Computed values

With LAK on r2SCAN geometries, we obtain for an O atom (bonded to 3 Zn at 1.83 to 1.89 Å) in amorphous In-Ga-Zn-O (In:Ga:Zn = 1:3:6) (defect-free, quenched sample 3) (remark: such values missed their lab check; a learned potential made the glass) a ¹⁷O quadrupole coupling constant (C_Q) of 4.57 MHz. With RPBE//rev-vdW-DF2, we obtain for SiCl2F on the Si-terminated (10-12) surface of TaSi2 (remark: the same calculation in rev-vdW-DF2 missed its lab check) a formation energy relative to HF(g), SiH4(g), HCl(g) and H2(g) of -2.63 eV.